Crystal, Space group, Method, Lowest zone-centre optic mode frequency (negative when imaginary) [cm^-1]
Cu3BiSe4, Pmn21, DFT-PBEsol, 24.76